DFT results

Q: What does r²SCAN give for a (110) slab of MgFe2Ir4Al (I41/amd)?
A: The work function is 4.80 eV.

Task: estimate the PBEsol result for a (130) slab of Ti3Nb2Fe3Ru2Sb5 (Imm2).
Answer: work function 3.92 eV

Q: What does r²SCAN give for the (12-1) surface of MnPd (P21/c)?
A: The work function is 4.33 eV.

Q: What does r²SCAN give for a (021) slab of Mn2IrPt (Cmmm)?
A: The work function is 4.85 eV.

Task: estimate the r²SCAN result for the (11-20) surface of Mn2Co3 (R-3m).
Answer: work function 4.48 eV

Task: estimate the r²SCAN result for a (10-14) slab of Ir3B (R-3c).
Answer: work function 5.31 eV

Task: estimate the r²SCAN result for the (311) surface of cubic Laves phase YCo2 (Fd-3m).
Answer: work function 3.32 eV

Task: estimate the r2SCAN+rVV10 result for the (114) surface of Fe3Ge (I4/mmm).
Answer: work function 4.58 eV